formula, case, theory, remark, difference in average electron barrier height of the two interfaces (polarization up minus down) [eV], energy difference between polarization states (up minus down) [J m-2]
a shorted capacitor of polar (Pca21) Hf0.5Zr0.5O2 (111) between Ru(0001) electrodes, "6 cation planes thick, ordered alloy, hcp Ru strained to fit the film, abrupt single-domain model, polarization counted from cubic fluorite, with W in place of all the outermost cations and 1 O added for each outermost cation at its top interface", PBEsol on r2SCAN+rVV10 geometries, not checked against measurements, -0.25, -0.34
ferroelectric Pca2_1 Hf0.5Zr0.5O2(001) film sandwiched between Mo(110) electrodes under short-circuit conditions, "8 cation planes thick, ordered alloy, bcc Mo strained to fit the film, abrupt single-domain model, polarization counted from cubic fluorite, with Nb in place of all the outermost cations and 1/2 O added for each outermost cation at its top interface", PBEsol on r2SCAN+rVV10 geometries, not checked against measurements, -0.10, -0.64
a shorted capacitor of polar (Pca21) Hf0.5Zr0.5O2 (001) between W(110) electrodes, "8 cation planes thick, ordered alloy, bcc W strained to fit the film, abrupt single-domain model, polarization counted from cubic fluorite, with 1/6 O removed for each outermost cation at its top interface", LDA on r2SCAN+rVV10 geometries, not checked against measurements, -0.05, 0.09